Simulation summary

According to LAK on r2SCAN geometries, an O atom (neighbours Ga at 1.86 Å (which has 4 O), Zn at 2.03 Å (5 O), In at 2.20 Å (6 O), In at 2.31 Å (6 O); 3.73 Å from the defect) at an O vacancy holding one H (charge +1; as H on metal; the missing O was bonded to 1 In, 2 Ga and 1 Zn; nearest metals Zn at 2.0 Å, Ga at 2.2 Å, In at 2.3 Å, Zn at 3.3 Å and Ga at 3.4 Å) in glassy InGaZnO₄ (remark: such values missed their lab check; a learned potential made the glass; includes a lasting rearrangement of the glass) has a quadrupole coupling C_Q of ¹⁷O of -3.33 MHz and a field-gradient asymmetry η of 0.59.